formula  symmetry  system  method  remark  result
amorphous In-Zn oxide (In:Zn = 5:1)  -  O atom (bonded to 3 In and 1 Zn; to 3 In without the defect; 3.10 Å from the defect) at an O vacancy holding one H (charge -1; as H on metal; the missing O was bonded to 4 In; nearest metals In at 2.0 Å, In at 2.2 Å, In at 2.3 Å, In at 2.4 Å and Zn at 3.3 Å)  r²SCAN  such values missed their lab check; a learned potential made the glass; it may ionize in a larger cell; metals trap two of the electrons, and in HSE06 such forms are almost never as stable as charge +1  electric quadrupole coupling constant C_Q of the O-17 nucleus -0.89 MHz; electric-field-gradient (EFG) asymmetry η 0.49
hydroxylated α-Al2O3(0001), with 15.3 bridging OH per nm²  -  band of the rock of CH2 bonded to two C (the lower in wavenumber of 2 such; one mode per cell) at the reacting site after the step Ru(chd)(CO)3 → Ru(chd)(CO)2* + CO (chd = 1,3-cyclohexadiene), 1.4 nm² cell  r2SCAN+rVV10  not checked against measurements; the product may have lower forms  infrared intensity per cell for polarization perpendicular to the surface 0.4 km/mol
ZrSSe (S-Zr-Se from the bottom) on PtSe<sub>2</sub> bilayer with the top layer displaced halfway from the AbC AcB toward the AbC BaC stacking  -  stacking listed bottom to top, anions in uppercase, layers strained to a common in-plane lattice constant  DFT-LDA  not checked against measurements  E − E(AbC AcB) 0.96 meV per unit cell; interlayer gap Δz between the interfacial atomic planes 2.970 Å; potential step (top vacuum minus bottom vacuum) -65.4 mV
aqueous cleavage of the Si-C bond of Si(OH)F2-CH2SiH3 (a cluster model of SiC or SiCO) by water (helped by ethylenediamine)  -  3 additional explicit H₂O, etchant at 1 mol L⁻¹, associative reaction path  r2SCAN-D4/SMD//B3LYP-D4  this method missed its lab check  ΔG‡(25 °C, largest rise from reactants or any earlier minimum) 121.5 kJ mol⁻¹; lg(k/s⁻¹) per bond from Eyring theory at 25 °C and c(etchant) = 1 mol/L -8.5
conversion of adsorbed Hf(NH2)F4 to adsorbed Hf(HF)(NH)F3 on the Hf/N-terminated HfN(100) surface  -  -  optB88-vdW//rev-vdW-DF2  this method puts whole depositions too far uphill  Δ<sub>r</sub>E for separately adsorbed species 2.29 eV
gaseous GaMe3(py)  -  name: trimethyl(pyridine)gallium  binary-encounter-Bethe (BEB) theory on G0W0 levels//ωB97X-D3(BJ)  not checked against measurements  total cross section for ionization by electron impact at 10 eV 0.394 Å²; total cross section for ionization by electron impact at 12 eV 1.42 Å²; total cross section for ionization by electron impact at 15 eV 4.37 Å²; total cross section for ionization by electron impact at 20 eV 10.2 Å²; total cross section for ionization by electron impact at 30 eV 18.6 Å²; total cross section for ionization by electron impact at 50 eV 25.4 Å²
gaseous GeH2I  -  name: iodogermyl radical  G0W0@ωB97X-D3(BJ)//ωB97X-D3(BJ)  not checked against measurements  E<sub>B</sub> of occupied level 7 (numbered from the HOMO, degenerate levels grouped) 13.2 eV; E<sub>B</sub> of occupied level 8 (numbered from the HOMO, degenerate levels grouped) 17.4 eV; E<sub>B</sub> of occupied level 9 (numbered from the HOMO, degenerate levels grouped) 18.1 eV; E<sub>B</sub> of occupied level 10 (numbered from the HOMO, degenerate levels grouped) 21.5 eV
α-cristobalite SiO<sub>2</sub>(101) slab bearing 4.9 single silanols (≡Si-OH) per square nanometer of surface  -  band of the antisymmetric Ir-C stretch of CH bonded to two C and Ir (mixed with the rock of CH2 bonded to two C; the lower in wavenumber of 2 such; one mode per cell) at the reacting site after the step O-H* + Ir(EtCp)(cod) → O-Ir(cod)* + EtCpH (cod = 1,5-cyclooctadiene), 1.6 nm² per periodic cell  GGA-PBEsol  not checked against measurements; another conformer than in r2SCAN+rVV10; the product may have lower forms; rough, from few k-points  absolute IR intensity A per cell (E ∥ surface, both directions summed) 3.3 km/mol
Si–N bond cleavage in the silicon nitride cluster model Si(NHSiH<sub>3</sub>)F<sub>2</sub>-NHSiH<sub>3</sub> by two HF molecules in aqueous solution  -  3 additional explicit water molecules, 1 M preassociated etchant, alternative associative pathway, not the lowest path found  ωB97M-V/SMD//B3LYP-D4  this method missed its lab check; rough, as a constrained structure stands in for a saddle; ωB97M-V's Si-N barriers are far below those from measured etch rates  ΔG‡(25 °C, largest rise from reactants or any earlier minimum) 48.0 kJ mol⁻¹
β-Ga<sub>2</sub>O<sub>3</sub>  C2/m  S incorporated on the O sublattice complexed with S incorporated on the O sublattice (S<sub>O</sub>–S<sub>O</sub>), charge +1, spin 1/2, on the O site with 3 Ga at a mean 1.91 Å and the O site with 3 Ga at a mean 1.91 Å, about Ci symmetry, nucleus: Ga with 3 O at 1.81 to 1.83 Å and 1 S at 2.22 Å, 2.22 Å from the atom with the most spin, mean of 2 alike  DD-PBE0 on HSE06 geometries  this charge is never the stable one  ⁶⁹Ga quadrupole coupling constant 25.2 MHz; atomic spin population (Voronoi partitioning) -0.002 electrons
near-interfacial aluminum vacancy in the Al<sub>2</sub>O<sub>3</sub>/Al<sub>0.25</sub>Ga<sub>0.75</sub>N(0001) system  -  4.1 Å into the Al0.25Ga0.75N from interface 2, the N face, (000-1), of Al0.25Ga0.75N against Al2O3, at a site bonded to 4 N, Fermi level at the VBM of Al0.25Ga0.75N, against fcc Al  r²SCAN  one site in one model; the defect moves or rebonds away from this site; not checked against measurements  defect formation energy in charge state +3 8.56 eV; defect formation energy in charge state +2 9.06 eV
non-crystalline Ga-Zn oxide of metal composition Ga:Zn = 1:5  -  O atom (bonded to 1 Ga and 3 Zn; 2.77 Å from the defect) at an O vacancy holding two H (charge 0; as two H on metals; the missing O was bonded to 1 Ga and 3 Zn; nearest metals Zn at 1.6 Å, Ga at 2.0 Å, Zn at 2.2 Å, Zn at 2.3 Å and Ga at 3.3 Å)  HSE06 on r2SCAN geometries  such values missed their lab check; a learned potential made the glass  electric quadrupole coupling constant C_Q of the O-17 nucleus 3.13 MHz
2D heterojunction of monolayer MoSe<sub>2</sub> and polar α-In<sub>2</sub>Se<sub>3</sub>-structured monolayer In<sub>2</sub>S<sub>3</sub>  -  2×2 on (√3×√3)R30°, polar layer strained, dipole toward MoSe<sub>2</sub> minus dipole away from MoSe<sub>2</sub>  rev-vdW-DF2  not checked against measurements; rough, as the gap is nearly or fully closed  change in electrostatic potential difference (top vacuum minus bottom vacuum) 2.653 V
diffusion of the Si self-interstitial along the coincidence interface of B20 CoSi(001) with Ti-terminated TiN(111)  -  coincidence-site match of 6:15 surface cells, θ = 0°, TiN strain 1.5%, -2.4%  GGA-PBEsol  the same calculation in r2SCAN missed its lab check; an idealized interface; not relaxed in its magnetic state; the defect's lowest form includes an antisite, and might come apart; the interface was relaxed in a higher electronic state  lowest activation energy for migration along the boundary minus that in the bulk 0.97 eV
polar orthorhombic (Pca21) Hf0.5Zr0.5O2 with Ba on 6.25% of the cation sites and compensating vacancies on 3.12% of the O sites  -  clamped to the polar phase's (111) plane at +2% biaxial strain, in its own lowest orientation, one quasi-random Hf15Zr15Ba2O62 cell  DFT-LDA  not checked against measurements; the best-oriented polar phase is strongly distorted  shortest lattice parameter of the pseudocubic cell 5.037 Å; intermediate pseudo-cubic cell parameter 5.108 Å; largest pseudocubic lattice parameter 5.227 Å
surface-bound cyclo-CH(CH<sub>3</sub>)CH<sub>2</sub>CH<sub>2</sub>CH<sub>2</sub>CH<sub>2</sub> on Si-terminated, (210)-oriented HfSi (unit cell with b < c < a)  -  -  rev-vdW-DF2  -  maximum C–C bond distance in the adsorbate 1.55 Å
reduced-density amorphous InGaZnO<sub>4</sub> (ρ = 5.53 g cm⁻³)  -  O atom (neighbours Ga at 1.91 Å (which has 5 O), Zn at 1.97 Å (4 O), Zn at 2.13 Å (4 O), In at 2.15 Å (5 O)), quenched, defect-free, sample ID 5, 1 eV broadening applied, energy calibrant: measured ZnO peak  r2SCAN with a full core hole  not checked against measurements; a learned potential made the glass  X-ray absorption cross section at the single peak of the oxygen K edge 1.20 Mb
TiSi  Pnma  platinum impurity atoms dissolved, chemical potentials bounded by the elemental phases or spontaneous vacancy formation, competing compounds not considered  r²SCAN  this method missed its lab check; this route is in doubt  equilibrium activation energy for diffusion by the Si vacancy mechanism, relative to its most stable site (Ti-rich limit) 4.12 eV; activation energy for Si-vacancy-mediated diffusion at equilibrium under Si-rich conditions, referenced to the most stable site 5.73 eV
amorphous In-Zn oxide (In:Zn = 2:1)  -  Zn atom (bonded to 5 O; 3.89 Å from the defect) at an O vacancy holding two H (charge +2; as one H on metal and a hydroxyl; the missing O was bonded to 4 In; nearest metals In at 1.9 Å, In at 2.0 Å, In at 2.4 Å, In at 2.6 Å and In at 3.3 Å)  LAK on r2SCAN geometries  such values missed their lab check; a learned potential made the glass; includes a lasting rearrangement of the glass  C_Q(⁶⁷Zn) 23.5 MHz
non-crystalline In-Ga oxide of metal composition In:Ga = 1:1  -  O atom (bonded to 1 In and 2 Ga; 3.66 Å from the defect) at interstitial H (charge -1; as H on metal; nearest metals Ga at 1.7 Å, In at 1.9 Å, Ga at 2.9 Å, Ga at 3.0 Å and In at 3.5 Å)  r²SCAN  not checked against measurements; a learned potential made the glass; usually not the lowest form at this charge; without the cell's charged background, about 0.2 eV higher per unit of positive charge; with the core hole its sign may differ  O 1s binding energy shift without final-state effects, relative to the O average in the defect-free film -0.32 eV; defect-induced initial-state shift in the O 1s binding energy of the same atom -0.34 eV
monoclinic ZrO<sub>2</sub>  P2<sub>1</sub>/c  Sr incorporated on the Zr sublattice complexed with Al incorporated on the Zr sublattice (Sr<sub>Zr</sub>–Al<sub>Zr</sub>), defect charge of -3  r²SCAN  -  Bader effective charge of an individual O atom at a distance of 4.0 Å from the defect center -1.36 e; Bader effective charge of an individual O atom at a distance of 4.4 Å from the defect center -1.36 e
reaction H2* + Cl* → HCl* + H* on Al-terminated Al3Ti(110) precovered with 11.4 Cl per nm²  -  slab cell with a surface area of 1.4 nm²  optB88-vdW//rev-vdW-DF2  the same calculation in rev-vdW-DF2 missed its lab check on clean surfaces' barriers; the surface itself rearranges; an adsorbed state may be short-lived; the layer rearranges into a lower form than its reference; the layer has a lower arrangement that the search missed; the barrier may be far too high, as the path may not begin at the reactant's lowest pose; the layer rearranges into a higher form than its reference, and a lower one may exist; may include a further rebuilding of the surface; a lower path, on which other bonds change too, may exist; a lower path may have been missed  activation energy relative to the separately adsorbed reactants 2.90 eV
HfZrO<sub>4</sub>  Pc  Co incorporated on the Hf sublattice (Co<sub>Hf</sub>), polar orthorhombic phase, Hf and Zr in alternate (001) planes, charge -1, spin 2, about C1 symmetry, nucleus: Zr with 7 O at 2.00 to 2.29 Å, 3.54 Å from the atom with the most spin  DD-PBE0 on HSE06 geometries  hardly checked against measurements for such a metal; the isotropic part is numerically unsure by about 3 MHz; the isotropic part lacks core polarization  isotropic ⁹¹Zr HFCC -1.96 MHz
amorphous In-Ga-Zn oxide (In:Ga:Zn = 10:1:1)  -  O atom (bonded to 3 In; 3.72 Å from the defect) at an O vacancy holding one H (charge -1; as H on metal; the missing O was bonded to 4 In; nearest metals In at 2.0 Å, In at 2.0 Å, In at 2.5 Å, In at 2.5 Å and Zn at 3.4 Å)  r²SCAN  such values missed their lab check; a learned potential made the glass; it may ionize in a larger cell; metals trap two of the electrons, and in HSE06 such forms are almost never as stable as charge +1  electric quadrupole coupling constant C_Q of the O-17 nucleus 4.85 MHz; electric-field-gradient (EFG) asymmetry η 0.49